{"formula": "α-cristobalite SiO₂(101) with a single-silanol density of 4.9 nm⁻²", "case": "band of the C-H stretch of CH bonded to two C and Hf (10 modes per cell) at the reacting site after the step O-H* + HfCp2Me2 → O-Hf(C5H5)2Me* + CH4, 1.6 nm² cell", "xc": "r2SCAN+rVV10", "remark": "such values missed their lab check in r2SCAN+rVV10; the product may have lower forms", "min. harmonic freq. in the band [cm^-1]": 3202, "harmonic wavenumber of the highest mode in the band [cm^-1]": 3240}
{"formula": "β-Si3N4(0001) with 6.0 NH2 and 6.0 NH per nm²", "case": "band of the Si-N stretch of NH2 bonded to Si (3 modes per cell) at the reacting site before the step N-H* + RuCp2 → N-Ru(C5H5)* + CpH, 1.5 nm² cell", "xc": "r2SCAN+rVV10", "remark": "such values missed their lab check in r2SCAN+rVV10", "min. harmonic freq. in the band [cm^-1]": 833, "harmonic wavenumber of the highest mode in the band [cm^-1]": 846, "harmonic frequency ω seen with the IR field perpendicular to the surface plane [cm^-1]": 846, "harmonic wavenumber ν̃ probed by an in-plane electric field [cm^-1]": 833}